formula; symmetry; system; method; energy relative to the unstrained cell [meV/atom]; mean in-plane stress, positive in tension [GPa]
quartz (silicon(IV) oxide); P3₁21; (0001) biaxial strain, ε = -2%; PBE+D3(BJ); 3.220; -1.953